{"compound": "AlB3PNAs2", "space_group": "Cm", "method": "DFT (LDA)", "theoretical band gap Eg [eV]": 0.00}
{"compound": "Ga2AlP2As", "space_group": "P-3m1", "system": "at 4.5 GPa", "method": "DFT-HSE06", "theoretical band gap Eg [eV]": 0.00}
{"compound": "TaWSe2Te2", "space_group": "P3m1", "system": "-1% biaxial strain in the (0001) plane", "method": "r2SCAN+rVV10", "theoretical band gap Eg [eV]": 0.00}
{"compound": "rhombohedral Pb4SnS4Se", "space_group": "R-3m, #166", "method": "HISS", "theoretical band gap Eg [eV]": 0.68}
{"compound": "orthorhombic ordered Ga0.5Al0.5As0.5Sb0.5", "space_group": "Pmm2, #25", "method": "DFT-HSE06", "theoretical band gap Eg [eV]": 0.83}
{"compound": "tetragonal ordered Ti0.8Zr0.2", "space_group": "I4/m, #87", "method": "DFT-HSE06", "theoretical band gap Eg [eV]": 0.00}
{"compound": "Li2ScTlS2Se2", "space_group": "P1", "system": "-0.75% uniaxial strain along [010]", "method": "DFT-PBEsol", "theoretical band gap Eg [eV]": 1.54}
{"compound": "EuCuGe3", "space_group": "I4mm", "method": "PBEsol+SOC", "theoretical band gap Eg [eV]": 0.00}
{"compound": "alpha-cristobalite SiO2", "system": "(110)-plane biaxial strain: +2%", "method": "DFT-HSE06", "theoretical band gap Eg [eV]": 7.31, "observed": "unstrained SiO2 (amorphous, fused silica): band gap 9.0 eV (298 K)"}
{"compound": "ZrZnNi4", "space_group": "F-43m", "system": "at 2.5 GPa", "method": "PBEsol+DMFT", "theoretical band gap Eg [eV]": 0.00}
{"compound": "MnMoS4", "space_group": "P2/m", "method": "DFT (LDA)", "theoretical band gap Eg [eV]": 0.00}
{"compound": "TiVMoCu", "space_group": "F-43m", "method": "M06-SX", "theoretical band gap Eg [eV]": 0.00}
{"compound": "rhombohedral cesium hydride CsH", "space_group": "R3m, #160", "method": "BLYP", "theoretical band gap Eg [eV]": 2.60, "observed": "CsH (Fm-3m): band gap 4.4 eV (at zero pressure)"}
{"compound": "rhombohedral magnesium zinc scandium oxide MgZn2Sc2O6", "space_group": "R3m, #160", "method": "PBEsol+U", "theoretical band gap Eg [eV]": 2.73}
{"compound": "orthorhombic SrInAlTeSe3", "space_group": "Aem2, #39", "method": "DFT-HSE06", "theoretical band gap Eg [eV]": 2.13}
{"compound": "monoclinic BaAu2SiSe2Te2", "space_group": "C2, #5", "method": "DFT (LDA)", "remark": "doubtful: it relaxed to a cell whose proportions differ from the given one's by over 8%", "theoretical band gap Eg [eV]": 0.33}
{"compound": "tetragonal ordered Ta0.5Nb2.5Fe", "space_group": "I4/mmm, #139", "method": "DFT (LDA)", "theoretical band gap Eg [eV]": 0.00}
{"compound": "tetragonal W-Ni-Sn compound WNi6Sn", "space_group": "P4/mmm, #123", "method": "DFT-HSE06", "theoretical band gap Eg [eV]": 0.00}
{"compound": "hexagonal barium arsenide BaAs", "space_group": "P-6m2, #187", "method": "B3LYP", "theoretical band gap Eg [eV]": 1.43}
{"compound": "palmierite-type Sr3V2O8", "system": "ε_biax = -3.6% in the (0001) plane, all other strains zero", "method": "DFT-HSE06", "theoretical band gap Eg [eV]": 5.34, "observed": "unstrained Sr3V2O8 (rhombohedral, R-3m): optical gap 3.85 eV (fundamental absorption boundary, optical absorption)"}
{"compound": "Ca5VO6", "space_group": "C2/m", "system": "+1% uniaxial strain along [010]", "method": "r2SCANh", "remark": "not the ground state", "theoretical band gap Eg [eV]": 2.43}
{"compound": "rhombohedral B4P2AsSb", "space_group": "R3m, #160", "system": "pressure: 3 GPa", "method": "DFT-HSE06", "theoretical band gap Eg [eV]": 0.84}
{"compound": "tetragonal ordered Mg0.6Zn0.4Se", "space_group": "I-4m2, #119", "system": "uniaxially strained by +3% along [110]", "method": "HISS", "theoretical band gap Eg [eV]": 3.34}
{"compound": "trigonal ordered Hf0.2Ti0.8Se2", "space_group": "P-3m1, #164", "method": "DFT-PBEsol", "theoretical band gap Eg [eV]": 0.00}